Calculated properties

Within GGA-PBE, indium incorporated on the palladium sublattice in Ni1 Pd1 (space group R-3m) (12.5% In) is found to have a density of states N(E) averaged over approximately E_F ± 0.4 eV of 1.321 states/eV per atom, a spin polarisation near the Fermi level of -56.62 % and a largest local spin magnetic moment μ_spin of 0.745 Bohr magnetons.

Si2 Zr1 (space group Cmcm) was studied in SevenNet-0 (machine-learned potential), where its ΔH_f equals -0.7 eV per atom. In experiments on Si2 Zr1 (Cmcm), the formation enthalpy is -159 kJ/mol (C49, 298 K).

The (110) surface of F1 H3 Na4 (space group P4/mmm) (11.8 Å film) was studied in PBEsol+D3(BJ) (remark: doubtful: it includes the strain energy of another functional's geometry), where its specific surface energy equals 0.5 J/m2.

Ag3 Cu1 I4 (space group P-43m) was studied in GGA-PBEsol, where its birefringence (n_e − n_o) equals 0.000.

Within MACE-MPA-0 (machine-learned potential), Sb4SeTe5 (space group Cm) is found to have a lowest zone-centre optic mode frequency (negative when imaginary) of 35.49 cm^-1.

The (010) surface of Ga4As3Sb (space group Cm) (6.1 Å film) was studied in vdW-DF-cx, where its electron affinity equals 4.4 eV.

A 2D slab of α-GeS (2 layers) was studied in rev-vdW-DF2, where its cleaving energy equals 0.5 J/m2.

A neutral missing phosphorus atom (next to 1 Al, 2 Ga and 1 In) in Al1 Ga2 In2 P5 (space group Cm) (30-atom cell) was studied in DFT-LDA (remark: doubtful), where its total magnetization of the cell equals 0.000 Bohr magnetons and its largest local spin magnetic moment μ_spin equals 0.000 Bohr magnetons.